Computed values

Calculations on the Al_Si–Mg_Si pair in 4H-silicon carbide (P6_3mc) (4H polytype, charge -1, spin 1, on the hexagonal site of Si and the quasi-cubic site of Si, about Cs symmetry, nucleus: Si with 4 C at 1.82 to 1.90 Å, 1.82 Å from the atom with the most spin, mean of 2 alike) with r2SCAN on HSE06 geometries (remark: the isotropic part lacks core polarization) yield an isotropic HFCC of ²⁹Si of 13.9 MHz and an A_dip(²⁹Si) (A∥ = A_iso + 2A_dip) of 0.29 MHz.